DFT results

1. Si(100)-p(2×2) (clean, buckled dimers), N atom (bonded to 2 C and Zr, and to Si of the surface; one of 2 alike) of intact adsorbed ZrCp(NMe2)3, at a coverage of 0.85/nm²: r²SCAN ΔSCF on r²SCAN+rVV10 geometries (remark: not checked against measurements; partly dissociated, with a bond stretched by over 18%) N 1s core-level shift (CLS) vs. gas-phase CpZr(NMe2)3 N bonded to 2 C and Zr, mean of 3 alike atoms 1.55 eV, initial-state part of the N 1s shift (relative to N bonded to 2 C and Zr in gaseous ZrCp(NMe2)3, a mean over 3 such atoms) 3.18 eV, final-state (screening) part of the N 1s shift (relative to N bonded to 2 C and Zr in gaseous ZrCp(NMe2)3, a mean over 3 such atoms) -1.63 eV
2. Si3N4 on Si(111), N atom (bonded to 3 Si at 1.71 to 1.76 Å; 3.9 Å from the defect's centre; 4.3 Å into the amorphous Si3N4 from the interface) at an N vacancy (charge +1; 3.6 Å into the amorphous Si3N4 from the interface) in a stack: HSE06 ΔSCF (remark: atoms' shifts narrowly missed their lab check; one small model of the interface; atoms move off their sites) N 1s core-level shift relative to the same atom in the defect-free structure 0.86 eV
3. amorphous SiO2 with 4.1 OH per nm², N atom (in C11H24N3Zr; bonded to 2 C and Zr; N-C 1.44 Å, N-Zr 2.08 Å) of reacted ZrCp(NMe2)3 (turned into C11H24N3Zr (with H from the slab, on O)), coverage 0.69 per nm²: PBEsol ΔSCF on r²SCAN+rVV10 geometries (remark: not checked against measurements; one small patch, and a learned potential made the glass; the surface is metastable, as it has a lower form; other products may be lower) N 1s core-level shift (CLS) vs. gas-phase CpZr(NMe2)3 N bonded to 2 C and Zr, mean of 3 alike atoms -0.49 eV
4. germanium (100) surface (2×1) whose dimers each carry one hydrogen atom and one OH group, with all the groups on the same side of the row, N atom (in C8H25HfN4; bonded to 2 C and Hf; one of 2 alike) of reacted Hf(NMe2)4 (turned into C8H26HfN4O (with H2O from the slab, on Ge and O)), at a coverage of 0.78/nm²: HSE06 ΔSCF on r²SCAN+rVV10 geometries (remark: not checked against measurements; other products may be lower) ΔE$_B$(N 1s) vs. N bonded to 2 C and 1 Hf in Hf(NMe2)4(g) -1.29 eV
5. bare Mo(110) slab, N atom (bonded to 2 C and Ta; one of 2 alike) of intact adsorbed Ta(NMe2)5, at a coverage of 0.89/nm²: r²SCAN ΔSCF on r²SCAN+rVV10 geometries (remark: not checked against measurements; partly dissociated, with a bond stretched by over 18%; at best metastable, as a reacted form is lower; the hole is probably overscreened in this small cell; a charge-transfer final state, so the main line may lie higher) core-level N 1s binding-energy shift (relative to N bonded to 2 C and Ta in gaseous Ta(NMe2)5, a mean over 5 such atoms, after adding the adsorbate-free surface's work function) -0.29 eV, final-state (screening) part of the N 1s shift (relative to N bonded to 2 C and Ta in gaseous Ta(NMe2)5, a mean over 5 such atoms, after adding the adsorbate-free surface's work function) -1.78 eV
6. bare Ta(110) slab, N atom (bonded to 5 Ta of the surface) of adsorbed atomic N, at a coverage of 0.81/nm²: PBEsol ΔSCF on r²SCAN+rVV10 geometries (remark: not checked against measurements) work-function-corrected N 1s binding energy shift vs. N with 3 bonded H neighbours in NH$_3$ vapour (Φ of the adsorbate-free surface added) -3.23 eV
7. bare, unpassivated (100) TiN, N atom (bonded to 2 H and C, and to Ti of the surface) of intact adsorbed MeNH2, at a coverage of 0.86/nm²: RPBE ΔSCF on r²SCAN+rVV10 geometries (remark: not checked against measurements) core-level N 1s binding-energy shift (relative to N bonded to 2 H and C in gaseous MeNH2, after adding the adsorbate-free surface's work function) -1.63 eV
8. fully strained Al$_{0.25}$Ga$_{0.75}$N on (0001) GaN, N atom (bonded to 4 Ga at 1.94 to 1.96 Å; 3.2 Å from the defect's centre; 6.1 Å into the GaN from the interface at the N face (000-1) of GaN) at an N vacancy (charge 0; spin moment 1 μB; 6.2 Å into the GaN from the interface at the N face (000-1) of GaN) in a stack: HSE06 ΔSCF (remark: atoms' shifts narrowly missed their lab check; one small model of the interface; the alloy is an ordered stand-in; the mean of any spin-split line) N 1s core-level shift relative to the same atom in the defect-free structure -0.14 eV
9. β-Si$_3$N$_4$ (0001) facet functionalized with OH at 6.0/nm² and NH at 6.0/nm², N atom (in C11H24N3Zr; bonded to H, 2 C and Zr) of reacted ZrCp(NMe2)3 (turned into C11H24N3Zr (with H from the slab, on O)), at a coverage of 0.67/nm²: PBEsol ΔSCF on r²SCAN+rVV10 geometries (remark: not checked against measurements; the surface is metastable, as it has a lower form; other products may be lower) N 1s core-level shift (CLS) vs. gas-phase CpZr(NMe2)3 N bonded to 2 C and Zr, mean of 3 alike atoms 2.15 eV
10. clean anatase TiO$_2$(101), N atom (bonded to 2 N, and to Ti of the surface) of intact adsorbed benzotriazole, at a coverage of 0.86/nm²: PBEsol ΔSCF on r²SCAN+rVV10 geometries (remark: not checked against measurements) core-level N 1s binding-energy shift (relative to N bonded to 2 N in gaseous benzotriazole) -0.01 eV
11. hydroxylated α-Al$_2$O$_3$(0001) surface with 15.3 bridging OH groups per nm², N atom (in a molecule with no bond to the surface; bonded to 2 C and Zr; accepting an H bond from O; one of 3 alike) of intact adsorbed ZrCp(NMe2)3, at a coverage of 0.73/nm²: r²SCAN ΔSCF on r²SCAN+rVV10 geometries (remark: not checked against measurements) N 1s core-level shift (CLS) vs. gas-phase CpZr(NMe2)3 N bonded to 2 C and Zr, mean of 3 alike atoms -0.96 eV, initial-state part of the N 1s shift (relative to N bonded to 2 C and Zr in gaseous ZrCp(NMe2)3, a mean over 3 such atoms) -0.14 eV, final-state (screening) part of the N 1s shift (relative to N bonded to 2 C and Zr in gaseous ZrCp(NMe2)3, a mean over 3 such atoms) -0.82 eV
12. wurtzite GaN [P63mc], Cd on Ga's site next to Sn on Ga's site, charge 0, atom: N with 2 Ga at 1.91 Å, 1 Sn at 2.01 Å and 1 Cd at 2.21 Å, 2.0 Å from the defect: HSE06 ΔSCF on r²SCAN geometries (remark: such values missed their lab check) N 1s XPS chemical shift relative to the defect-free host -0.20 eV